First-principles data

LiTa2N3 (P3112) was studied in DFT (PBEsol), where its E_f equals -1.28 eV per atom.

Within DFT (r2SCAN), Be4PaN4 (P4/nbm) is found to have an E_f of -1.23 eV per atom.

Within r²SCAN+rVV10, Ag10GaAl5F28 (P-1) is found to have an E_f of -2.59 eV per atom.

Within hybrid DFT (HSE06), Sn2Nb2O7 (C2/m) is found to have an E_f of -2.12 eV per atom.

Within hybrid DFT (HSE06), Cs2H(NH2) (Pnna) is found to have an E_f of -0.26 eV per atom.

RbNaNi2Rh2AlSi3 (Pmm2) was studied in r²SCAN+rVV10, where its E_f equals -0.42 eV per atom.

Within DFT (r2SCAN), W10FeAl (P3m1) is found to have an E_f of 0.05 eV per atom.

RbFe12Co14Ga4 (P4/mmm) was studied in DFT (r2SCAN), where its E_f equals -0.17 eV per atom.